Calculated properties

At the r2SCAN+U shifted to the HSE06 gap level, V₂ZnCaO₆ (space group No. 2) shows a calculated absorption onset relative to the band gap of 0.06 eV, a direct absorption onset at α = 10 μm⁻¹ of 2.72 eV, an α_direct at λ = 589 nm of 0.00 per μm and a maximum theoretical PV efficiency for a 0.5-micrometer-thick absorber (direct absorption only) of 11.4 %. According to r2SCAN shifted to the HSE06 gap with spin–orbit coupling, Cu₃BiSe₃ (space group No. 148) has a calculated absorption onset relative to the band gap of 0.05 eV, a direct absorption onset at α = 10 μm⁻¹ of 1.02 eV, an α_direct at λ = 589 nm of 49 per μm and a maximum theoretical PV efficiency for a 0.5-micrometer-thick absorber (direct absorption only) of 26.0 %.